Within harmonic transition-state theory on rev-vdW-DF2, the dissociation of Ir(cyclo[C(CH₂)CHCHCHCH])(COD)* into Ir(COD)* and cyclo[C(CH₂)CHCHCHCH]* on the Ir(100) surface (cod: 1,5-cyclooctadiene) (remark: this method missed its lab check on barriers) is found to have a log10 of the site-normalized backward rate constant in s⁻¹ at unit coverages, 300 °C of -0.1.